* InGaTe3 [Cmc21]: HSE06+D3(BJ) theoretical band gap E$_{g}$ 1.08 eV
* tetragonal TaSiP [#129]: hybrid DFT (HSE06) theoretical band gap E$_{g}$ 0.00 eV
* monoclinic Ba$_{4}$PI$_{4}$Br [#12], biaxially strained by +1.6% in the (100) plane, cell otherwise fixed: hybrid DFT (HSE06) theoretical band gap E$_{g}$ 2.45 eV
* hexagonal ordered K$_{0.5}$Li$_{0.5}$O [#194]: WC theoretical band gap E$_{g}$ 1.52 eV
* MgY2O4 [Fd-3m]: hybrid DFT (HSE06) theoretical band gap E$_{g}$ 5.43 eV
* In7P6Sb [R3m], +3% shear strain between [1-100] and [11-20]: SOGGA theoretical band gap E$_{g}$ 0.00 eV
* tetragonal ScAuAg [#107]: rev-vdW-DF2 theoretical band gap E$_{g}$ 0.00 eV
* YSc2InN4 [I4/mmm], -1% uniaxial strain along [110]: evGW0@r2SCAN (remark: doubtful: the k-points may have missed a band edge, or a crossing of bands) theoretical band gap E$_{g}$ 1.73 eV
* monoclinic Sc$_{2}$AlGaN$_{4}$ [#12]: DFT-PBEsol theoretical band gap E$_{g}$ 1.06 eV
* tetragonal LiBiTi$_{2}$O$_{6}$ [#99]: r2SCAN+D3(BJ)-ATM theoretical band gap E$_{g}$ 2.85 eV
* SnSi7 [I-42m]: DFT (r2SCAN) theoretical band gap E$_{g}$ 0.65 eV
* hexagonal Ac2O3 [P-3m1], at 8 GPa: HSE12+SOC theoretical band gap E$_{g}$ 5.52 eV